Computed values

zinc iron fluoride ZnFeF5 (P2_1/c) by r2SCAN+U => field gradient Vzz (Zn) 6.72 ×10²¹ V/m², field gradient's asymmetry (Zn) 0.67, quadrupole coupling size (Zn) 19.8 MHz, highest NQR line (Zn) 5.54 MHz, field gradient Vzz (Fe) 3.37 ×10²¹ V/m², field gradient's asymmetry (Fe) 0.18
intermetallic Mg2Pd6Cu (P4_2/mnm) by DFT-r2SCAN => field gradient Vzz (Mg) 0.25 ×10²¹ V/m², field gradient's asymmetry (Mg) 0.82, quadrupole coupling size (Mg) 1.19 MHz, highest NQR line (Mg) 0.325 MHz, field gradient Vzz (Cu) 1.50 ×10²¹ V/m², field gradient's asymmetry (Cu) 0.77
YMo2SbO9 (C2/c) by DFT-r2SCAN => field gradient Vzz (Sb) -39.9 ×10²¹ V/m², field gradient's asymmetry (Sb) 0.05, quadrupole coupling size (Sb) 524 MHz, highest NQR line (Sb) 157 MHz
NaInTaCl6 (P-31c) by r2SCAN+rVV10 => field gradient Vzz (Cl) 9.22 ×10²¹ V/m², field gradient's asymmetry (Cl) 0.28, quadrupole coupling size (Cl) 18.2 MHz, highest NQR line (Cl) 9.23 MHz
intermetallic MgRh4CuGa2 (P4/mmm) by DFT-r2SCAN => field gradient Vzz (Mg) -0.09 ×10²¹ V/m², field gradient's asymmetry (Mg) 0.00, quadrupole coupling size (Mg) 0.421 MHz, highest NQR line (Mg) 0.126 MHz, field gradient Vzz (Rh) -0.66 ×10²¹ V/m², field gradient's asymmetry (Rh) 0.72
cerium beryllium scandium nitride CeBeSc2N4 (Cmcm) by DFT-r2SCAN => field gradient Vzz (Be) -0.39 ×10²¹ V/m², field gradient's asymmetry (Be) 0.65, quadrupole coupling size (Be) 0.494 MHz, highest NQR line (Be) 0.264 MHz, field gradient Vzz (Sc) 0.44 ×10²¹ V/m², field gradient's asymmetry (Sc) 0.15
Rb2GeS3 (C2/m) by r2SCAN+rVV10 => field gradient Vzz (Ge) -9.33 ×10²¹ V/m², field gradient's asymmetry (Ge) 0.78, quadrupole coupling size (Ge) 44.2 MHz, highest NQR line (Ge) 6.99 MHz
gadolinium cobalt aluminum germanide Gd2CoAl4Ge2 (I4/mmm) by DFT-r2SCAN => field gradient Vzz (Ge) 2.03 ×10²¹ V/m², field gradient's asymmetry (Ge) 0.06, quadrupole coupling size (Ge) 9.60 MHz, highest NQR line (Ge) 1.60 MHz
Y3CoGa3Ge2 (P-62m) by DFT-r2SCAN => field gradient Vzz (Y) -2.12 ×10²¹ V/m², field gradient's asymmetry (Y) 0.23, field gradient Vzz (Co) 5.87 ×10²¹ V/m², field gradient's asymmetry (Co) 0.00, quadrupole coupling size (Co) 59.7 MHz, highest NQR line (Co) 12.8 MHz
intermetallic Zr3Ni6Ga2 (Im-3m) by DFT-r2SCAN => field gradient Vzz (Zr) 0.12 ×10²¹ V/m², field gradient's asymmetry (Zr) 0.00, quadrupole coupling size (Zr) 0.514 MHz, highest NQR line (Zr) 0.154 MHz, field gradient Vzz (Ni) 1.75 ×10²¹ V/m², field gradient's asymmetry (Ni) 0.15
InNpO4(OH)2 (P-1) by DFT-r2SCAN => field gradient Vzz (H) 4.00 ×10²¹ V/m², field gradient's asymmetry (H) 0.08, quadrupole coupling size (H) 0.276 MHz, highest NQR line (H) 0.213 MHz
Ca4Ti3SnSi4O20 (P-1) by DFT-r2SCAN => field gradient Vzz (Sn) -14.1 ×10²¹ V/m², field gradient's asymmetry (Sn) 0.10
gold indium antimonide Au3In2Sb (Cmcm) by DFT-r2SCAN => field gradient Vzz (In) 3.58 ×10²¹ V/m², field gradient's asymmetry (In) 0.27, quadrupole coupling size (In) 66.8 MHz, highest NQR line (In) 11.1 MHz, field gradient Vzz (Sb) -8.32 ×10²¹ V/m², field gradient's asymmetry (Sb) 0.19
hafnium gallium boride Hf5Ga3B (P6_3/mcm) by DFT-r2SCAN => field gradient Vzz (Ga) 5.47 ×10²¹ V/m², field gradient's asymmetry (Ga) 0.62, quadrupole coupling size (Ga) 22.6 MHz, highest NQR line (Ga) 12.0 MHz, field gradient Vzz (B) 0.79 ×10²¹ V/m², field gradient's asymmetry (B) 0.00
YAuSi2 (P21/m) by DFT-r2SCAN => field gradient Vzz (Y) 1.14 ×10²¹ V/m², field gradient's asymmetry (Y) 0.63
intermetallic Rh3ZnIn3 (R-3m) by DFT-r2SCAN => field gradient Vzz (In) 16.0 ×10²¹ V/m², field gradient's asymmetry (In) 0.04, quadrupole coupling size (In) 299 MHz, highest NQR line (In) 49.9 MHz
Ti2AlC MAX phase by DFT-r2SCAN => field gradient Vzz (Ti) 2.44 ×10²¹ V/m², field gradient's asymmetry (Ti) 0.00, quadrupole coupling size (Ti) 14.5 MHz, highest NQR line (Ti) 3.12 MHz, field gradient Vzz (Al) -4.51 ×10²¹ V/m², field gradient's asymmetry (Al) 0.00
rubidium thallium molybdenum bromide RbTl2MoBr8 (P2/m) by r2SCAN+U+rVV10 => field gradient Vzz (Rb) 2.53 ×10²¹ V/m², field gradient's asymmetry (Rb) 0.87, quadrupole coupling size (Rb) 8.17 MHz, highest NQR line (Rb) 4.57 MHz, field gradient Vzz (Tl) 7.68 ×10²¹ V/m², field gradient's asymmetry (Tl) 0.45
AgPb2IBr4 (C2/m) by r2SCAN+rVV10 => field gradient Vzz (Ag) 2.52 ×10²¹ V/m², field gradient's asymmetry (Ag) 0.80, field gradient Vzz (Pb) 13.6 ×10²¹ V/m², field gradient's asymmetry (Pb) 0.03, field gradient Vzz (I) -31.6 ×10²¹ V/m², field gradient's asymmetry (I) 0.32
GdHfN2 (R-3m) by DFT-r2SCAN => field gradient Vzz (Gd) -10.1 ×10²¹ V/m², field gradient's asymmetry (Gd) 0.03, quadrupole coupling size (Gd) 311 MHz, highest NQR line (Gd) 155 MHz, field gradient Vzz (Hf) 4.65 ×10²¹ V/m², field gradient's asymmetry (Hf) 0.03
calcium gold tin germanide Ca2Au4SnGe3 (P-4m2) by DFT-r2SCAN => field gradient Vzz (Ca) 0.82 ×10²¹ V/m², field gradient's asymmetry (Ca) 0.15, quadrupole coupling size (Ca) 0.813 MHz, highest NQR line (Ca) 0.174 MHz, field gradient Vzz (Sn) -10.3 ×10²¹ V/m², field gradient's asymmetry (Sn) 0.00
thallium cadmium hafnium fluoride TlCdHfF7 (Cmcm) by DFT-r2SCAN => field gradient Vzz (Tl) -6.35 ×10²¹ V/m², field gradient's asymmetry (Tl) 0.68, field gradient Vzz (Cd) 4.10 ×10²¹ V/m², field gradient's asymmetry (Cd) 0.98, field gradient Vzz (Hf) -5.01 ×10²¹ V/m², field gradient's asymmetry (Hf) 0.19
RbLiB2Br8 (R-3) by r2SCAN+rVV10 => field gradient Vzz (Rb) 0.46 ×10²¹ V/m², field gradient's asymmetry (Rb) 0.00, quadrupole coupling size (Rb) 1.48 MHz, highest NQR line (Rb) 0.738 MHz, field gradient Vzz (Li) -0.008 ×10²¹ V/m², field gradient's asymmetry (Li) 0.00
thallium cobalt bromide TlCo2Br6 (C2/c) by r2SCAN+U+rVV10 => field gradient Vzz (Tl) -7.25 ×10²¹ V/m², field gradient's asymmetry (Tl) 0.08, field gradient Vzz (Co) 0.55 ×10²¹ V/m², field gradient's asymmetry (Co) 0.58, quadrupole coupling size (Co) 5.55 MHz, highest NQR line (Co) 1.15 MHz